Simulation summary

(110) chalcopyrite zinc tin phosphide surface, 8.0 Å slab by PBE → surface energy σ 0.7 J m⁻²